Q: What does GAM give for Hf3ZnP [Cmcm] (remark: doubtful: it relaxed to a cell whose proportions differ from the given one's by over 8%)?
A: The electronic DOS in a window of about ±0.4 eV centered on the Fermi energy is 0.619 states/eV per atom.

Q: What does optPBE-vdW give for a 2D slab of vanadium telluride (VTe3) [P2_1/m, no. 11] (2 layers)?
A: The magnetization M is 0.14 μB per atom.

Q: What does HSE06 give for Tl substituting for Sn in Na2SnBr4 [Cmmm] (1 in 4)?
A: The calculated largest energy gap near the Fermi level is 2.027 eV, the calculated occupied-unoccupied gap is 0.662 eV, the total spin moment ms of the cell is 1 μB and the largest on-site spin moment is 0.275 μB.

Task: estimate the HISS result for the (11-20) surface of HgAsP [P3m1] (7.0 Å film).
Answer: E_vac − E_VBM 5.07 eV

Task: estimate the MACE-MPA-0 (machine-learned potential) result for La2MnRh4B4 [C2/m].
Answer: V/N 14.4 Å^3/atom

Q: What does HSE06 give for the (100) surface of AgCu9 [C2/m] (8.1 Å film)?
A: The calculated bandgap is 0.00 eV.

Q: What does HSE06 give for the (101) surface plane of TaNb4Ga3 intermetallic [I4/mcm, no. 140] (4.5 Å film)?
A: The calculated bandgap is 0.00 eV.

Q: What does PBEsol give for tungsten titanium oxide (WTi2O6) [P-31m, no. 162] (remark: without LO-TO splitting)?
A: The ω_max(Γ) is 651 cm^-1.

Task: estimate the r2SCAN result for Cu substituting for Zn in ZnGeSn2O6 [R3] (1 in 4).
Answer: a-axis length 5.421 Å, lattice parameter c 14.11 Å, avg. dopant–NN distance (6 neighbors) 2.414 Å and relative variation of the volume per atom 0.144 %

Q: What does r2SCAN give for Ta_Nb in hafnium niobium antimonide (Hf2NbSb) [P4/mmm, no. 123] (1 in 8)?
A: The a-axis length is 3.633 Å, the lattice parameter c is 6.249 Å, the avg. dopant–NN distance (10 neighbors) is 3.020 Å and the relative variation of the volume per atom is -0.075 %.

Task: estimate the BEEF-vdW result for a 2D slab of hafnium zirconium tantalum selenide (HfZrTaSe6) [R3, no. 146] (2 layers).
Answer: electronic DOS in a window of about ±0.2 eV centered on the Fermi energy 0.427 states/eV per atom

Task: estimate the HSEsol result for TiNb5 [Cmmm].
Answer: electronic DOS in a window of about ±0.2 eV centered on the Fermi energy 1.172 states/eV per atom

Task: estimate the PBEsol result for Y5CuIn4 intermetallic [P4/mmm, no. 123].
Answer: calculated bandgap 0.00 eV

Q: What does SevenNet-0 (machine-learned potential) give for La3Al3TlSn2 intermetallic [Cm, no. 8]?
A: The compression modulus is 51 GPa.

Task: estimate the HSE06 result for yttrium scandium zirconium antimonide (YSc2ZrSb2) [I4mm, no. 107] (remark: doubtful: it includes the strain energy of another functional's geometry).
Answer: formation energy -0.87 eV/atom

Q: What does optPBE-vdW give for a neutral Tl vacancy (6-fold site) in Cs2Tl3Br5 [C2/m] (30-atom cell, from the pure elements) (remark: doubtful: it includes the strain energy of another functional's geometry)?
A: The defect formation enthalpy ΔHf is 2.43 eV.